Calculated properties

delafossite PtCoO2, at a pressure of 1.5 GPa by PET-MAD-S 1.6 (machine-learned potential) → volume 10.1 Å^3/atom
LaFeO3 in P-3m1 by GGA-PBEsol → net magnetic moment μ 1.00 μB per atom [experiment: LaFeO3 (orthorhombic perovskite, Pnma): saturation moment per atom 0.0088 μB (single crystal, in a saturating field, weak ferromagnetic moment of canted antiferromagnet, bulk)]
MnGeSeTe in R3m by GGA-PBEsol (remark: not the ground state) → average Fermi velocity 3.706 10⁵ m/s, largest local spin magnetic moment μ_spin 4.111 μ_B
InCu7O4 in P2/m, +2% axial strain along [001] at fixed cross-section by GGA-PBEsol → energy difference ΔE with respect to the unstrained lattice 2.161 meV/atom, uniaxial tensile stress (negative in compression) 2.757 GPa
GeSc2SeTe3 in Imm2, +0.75% strain applied along the [001] axis by MACE-MPA-0 (machine-learned potential) → volume 28.8 Å^3/atom
Ti2VCN2 in Imm2 by LDA (remark: doubtful: it includes the strain energy of another functional's geometry) → heat of formation -1.54 eV per atom
La2Zr2O7 in Cmc21 by GGA-PBEsol → density ρ 5.923 g cm⁻³, average nearest-neighbour interatomic distance 2.117 Å, unit-cell parameter a 4.054 Å, unit-cell parameter b 27.52 Å, length of lattice vector c 5.752 Å, average distance from the Zr site to the atoms in its nearest-neighbour shell 2.075 Å [experiment: La2Zr2O7 (pyrochlore, Fd-3m): density 6.0941 g/cm³ (ceramic, theoretical density from XRD cell, X-ray lattice parameter)]
Sc3BN4 in Cmc21 by GGA-PBE → calculated electronic band gap 0.82 eV